A (1 0 1) slab of BiPd₅Mg₄ (space group P4/mmm) (9.5 Å thick) was studied in LDA (remark: doubtful: it includes the strain energy of another functional's geometry), where its surface energy equals 1.60 J/m².